{"compound": "surface-bound Al(CH₃CH(CH₂)CH₃)2(Me-amd) on RhAl(110) terminated by both aluminum and rhodium atoms", "system": "Me-amd: N,N'-dimethylacetamidinate", "method": "rev-vdW-DF2", "remark": "this method missed its lab check on binding energies", "adsorption free energy in the harmonic approximation at 200 °C and 10 Pa [eV]": -0.30, "adsorption free energy in the harmonic approximation at 300 °C and 10 Pa [eV]": 0.07, "adsorption free energy in the harmonic approximation at 400 °C and 10 Pa [eV]": 0.43}
{"compound": "O at an interstitial site in amorphous In-Ga oxide (In:Ga = 1:5 at. ratio)", "system": "charge -2, as an oxide ion, with O bonded to Ga at 1.95 Å, Ga at 1.98 Å, Ga at 1.98 Å, In at 2.20 Å", "method": "r²SCAN", "remark": "a learned potential made the glass", "highest harmonic vibrational frequency of the defect atoms (host fixed) [cm^-1]": 555, "AIM charge q(O) of that atom [e]": -1.31}
{"compound": "GaSb", "space_group": "F-43m", "system": "intrinsic stacking fault on (111), under 3% tensile strain along the plane's normal, counting the work against that constant stress", "method": "LDA on r2SCAN geometries", "remark": "not checked against measurements", "fault energy per unit area [mJ/m²]": 40.9}
{"compound": "non-crystalline Si₃N₄ with 4.3 surface NH₂ and 4.3 surface NH per square nanometer", "system": "reaction N-H* + Hf(OtBu)4 → N-Hf(OtBu)3* + tBuOH (Hf(OtBu)4 = tetrakis(tert-butoxo)hafnium) at a full inhibitor layer of acetic acid (bound by AcOH + NH2* → C2H3O2* + NH3; 4.3 per nm²), less one molecule per cell,, 1.16 nm² supercell, gas pressure 10 Pa", "method": "transition-state theory on optB88-vdW//r2SCAN+rVV10", "remark": "not checked against measurements; its edge-sharing tetrahedra may be unusually reactive; one patch of a glass that a learned potential made; the slab has a lower form; with estimated vibrations", "log10 of the rate constant of the reverse reaction in s⁻¹ at 250 °C": 10.1, "log10 of the fraction of impinging molecules that react at 250 °C": -18.2}
{"compound": "[TeO(HO₂)(OH)₄]⁻ + H₂O₂ = [TeO(HO₂)₂(OH)₃]⁻ + H₂O (aqueous)", "system": "ligand, in any protonation state: peroxide", "method": "DLPNO-CCSD(T)/CBS//B3LYP-D4 plus ωB97M-V/SMD solvation with no outer waters", "remark": "not checked against measurements, and ωB97M-V/SMD's mean absolute error on binding constants is 8.1 log units", "logarithm of the equilibrium constant (log_10 K) at 25 °C": 0.1}
{"compound": "an antiparallel bilayer of HfSe2 in AbC AcB stacking", "system": "under a vertical pressure of 2 GPa, sites lettered from the bottom, anions in capitals", "method": "rev-vdW-DF2", "remark": "not checked against measurements", "valence band edge referenced to the upper vacuum level [eV]": -5.578, "conduction-band minimum (CBM) measured from the upper-surface vacuum level [eV]": -5.165}
{"compound": "cubic Y₂O₃", "space_group": "Ia-3", "system": "Cu in an interstitial position", "method": "HSE06", "remark": "the guest may have taken a host atom's site", "r_min(Cu–O), charge state q = -1 [Å]": 2.01}
{"compound": "N_O in amorphous In-Ga-Zn-O (In:Ga:Zn = 2:3:1)", "system": "O site originally coordinated by two Ga (1.87, 2.04 Å) and two In (2.26, 2.41 Å), Fermi level at the CBM, relative to ½N₂ and ½O₂", "method": "HSE06", "remark": "a learned potential made the glass; not checked against measurements, and a related check on crystals missed; a single hole may be bound too weakly; one site in one model; may include the glass's own relaxation", "defect formation energy E^f[X^q] for q = 0 [eV]": 4.77}
{"compound": "diamond cubic Si", "system": "complex formed by a Ge substitutional and H in an interstitial position, total magnetic moment 0 μB for q = +1 and 1 μB for q = 0", "method": "DD-r2SCAN", "remark": "one charge is never the lowest (negative U); such barriers missed their lab check, and real ones can be far lower", "Eb (Marcus), electron capture, q = +1 [eV]": 0.28}
{"compound": "anatase TiO2", "system": "(001) film at +3% biaxial strain, space group P41212, the ideal anatase cell's axes a ≤ b", "method": "PBEsol", "remark": "not checked against measurements", "lattice parameter a [Å]": 3.883, "b-axis length [Å]": 3.883, "c [Å]": 9.171, "volume per f.u. [Å^3]": 34.57}
{"compound": "amorphous indium-zinc oxide (1:2 In:Zn)", "system": "O atom (neighbours Zn at 2.05 Å (which has 4 O), In at 2.14 Å (3 O), In at 2.20 Å (6 O), In at 2.36 Å (6 O); 4.83 Å from the defect) at an O vacancy holding one H (charge 0; as H on metal; the missing O was bonded to 4 Zn; nearest metals Zn at 1.7 Å, Zn at 1.8 Å, Zn at 2.3 Å, Zn at 3.2 Å and Zn at 3.4 Å)", "method": "HSE06 on r2SCAN geometries", "remark": "a learned potential made the glass; this form is never the stable one in HSE06", "s-projected atomic spin population (PAW sphere) [electrons]": 0.006, "p component of the local spin magnetization in the PAW sphere [electrons]": 0.080}
{"compound": "interstitial O in a stack of monoclinic ZrO₂(010) between TiN(001) electrodes with 5.5 extra O per nm²", "system": "m-ZrO₂, interface 1, distance to outer electrode plane 8.1 Å, defect density 9.2×10¹³/cm²", "method": "LAK", "remark": "one site in one model; a lone defect's would differ; only one void was searched; not checked against measurements", "formation energy at the Fermi energy of the electrode, using the O₂ molecule as the chemical potential reference [eV]": -0.77}
{"compound": "Si-N bond-breaking reaction in wet etching of silicon nitride (modeled as a Si(NH₂)₃-NH₂ cluster) by aqueous OH⁻ with N(CH₃)₄⁺", "system": "microsolvated by 3 additional H2O, c(preassociated etchant) = 1 mol/L, associative path", "method": "ωB97M-V/C-PCM//B3LYP-D4", "remark": "this method missed its lab check; in ωB97M-V/SMD it lies below a neighboring minimum, so is no barrier from that side", "Gibbs free energy of the second transition state (H transfer) relative to the separated reactants at 25 °C [kJ mol⁻¹]": 46.9}
{"compound": "amorphous SiOCN with 11% H (modelled as Si40O40N18C10H14)", "system": "reaction Si-C + H2O → Si-OH + H-C of one molecule with one Si-C bond, at one 1.86 Å bond picked as typical, with the attacked Si bonded to 2 O, 1 N and 1 C, and the leaving C to 2 H and 2 Si at angles of 109°, 110° and 112° to the bond, at the transition state", "method": "r2SCAN+rVV10", "remark": "the glass is a bond-switching model", "imaginary-mode wavenumber with the rest of the host held rigid [cm^-1]": 1038, "interatomic distance from the attacked Si center to the leaving-group C [Å]": 2.18, "d(Si–O) between the attacked atom and the O from the molecule [Å]": 1.81, "O(molecule)–H(transferred) distance [Å]": 1.24, "distance d(C–H) between the leaving and transferred atoms [Å]": 1.32}
{"compound": "CCHCCHCH(C)O adsorbed on Ru(10-15)", "method": "optB88-vdW//rev-vdW-DF2", "remark": "the same calculation in rev-vdW-DF2 missed its lab check", "ΔE_form with CH₄, H₂O and H₂ gases as the energy reference [eV]": 6.07}
{"compound": "m-ZrO₂ (110) slab in vacuum (P21/c, 8 cation layers)", "system": "no adsorbates", "method": "r2SCAN+rVV10", "remark": "the same calculation in HSE06 missed its lab check; the k-mesh can miss a band edge", "average bulk-referenced IP of the two surfaces [eV]": 6.08}
{"compound": "adsorbed-state dissociation Co(CH₃CH(CH₃)NCHCHNC(CH₃)CH₃)* → Co* + CH₃CH(CH₃)NCHCHNC(CH₃)CH₃* on CoAl(110) terminated by both Al and Co", "method": "harmonic transition-state theory on rev-vdW-DF2", "remark": "this method missed its lab check on barriers; the program warned about an electronic state; the saddle has no imaginary mode on a rigid slab", "log10 of the reverse reaction rate per site in s⁻¹ at unit coverages and 300 °C": 1.7}
{"compound": "single gallium adatom on suspended monolayer GaSe without defects", "method": "HSE06+rVV10 on r2SCAN+rVV10 geometries", "remark": "the same calculation in r2SCAN+rVV10 missed its lab check; may not be converged", "binding energy at the global-minimum site with respect to the free atom, positive if bound [eV]": 0.81, "transition-state energy for penetration relative to the free atom [eV]": 0.71}
{"compound": "gas-phase dissociative electron attachment e⁻ + SiMe3(NHtBu) → SiMe3 + NHtBu⁻", "method": "ωB97M-V//ωB97X-D3(BJ)", "remark": "not checked against measurements", "0 K thermochemical limit for the reaction [eV]": 3.72}
{"compound": "near-interfacial H_i defect in an a-Al₂O₃/a-InGa₃Zn₂O₈ stack", "system": "host a-InGa₃Zn₂O₈, depth from interface 1: 4.0 Å, bonded neighbors: 1 O at q = +1, 1 Ga and 1 Zn at q = -1", "method": "HSE06", "remark": "one site in one model; shallow levels aren't counted", "stable charge state q for any EF in the a-InGa₃Zn₂O₈ gap [e]": 1}
{"compound": "clean a-Al₂O₃ slab", "system": "F atom (bonded to Al of the surface; accepting an H bond from O) of reacted HF (split into F (on Al) and H (on O)), surface coverage 0.90 nm⁻²", "method": "r2SCAN on r2SCAN+rVV10 geometries", "remark": "one small patch, and a learned potential made the glass; other products may be lower", "net Bader charge of the fluorine atom in the ground state [e]": -0.85, "Bader atomic charge q(F) in the core-hole final state, hole charge counted [e]": 0.00, "ΔN_Bader of the adsorbate (core-hole state minus ground state, overestimates charge transfer)": 0.15}
{"compound": "adatom on Cu(111)", "system": "reaction CuBr* + PMe3(g) → CuBr(PMe3)* at the added Cu atom (originally bonded to 3 Cu), simulation cell with a 1.37 nm² cross-section parallel to the surface", "method": "rev-vdW-DF2//r2SCAN+rVV10", "remark": "not checked against measurements", "reaction energy of the ligand uptake step [eV]": -1.68}
{"compound": "2nd intermediate in V-O cleavage with HF₂⁻(aq) as the etching species and the VO(OH)₂-OVO(OH)₂ cluster standing in for V₂O₅", "system": "3 further explicit waters, etchant at 1 mol/L, a path on which the metal first binds the new group; at this point: with the bond whole and a new group other than water on the metal", "method": "ωB97M-V/SMD//B3LYP-D4", "V(central)–O(leaving) Wiberg index": 0.41, "intrinsic atomic orbital (IAO) charge on the V center [e]": 1.48, "IAO charge q(O) of the leaving atom [e]": -0.74}
{"compound": "gaseous InC8H20NO, the monomer of In2(C6H14NO)2(Me)4 (C6H14NO has SMILES CNCC(C)(C)C[O-])", "system": "from the crystal with space group P21/c, 2 formula units per primitive cell, hypothetical packing copied from the Al analogue", "method": "rev-vdW-DF2", "total dipole moment [D]": 4.24}